First-principles data

Compound, Space group, Method, Remark, Result
Y2STeH2, P-3m1, PBEsol, doubtful, average electron effective mass 0.26 mₑ
LuF3, P6_3/m, PET-OMat-S+D3(BJ) (machine-learned potential), -, V/N 12 A^3/atom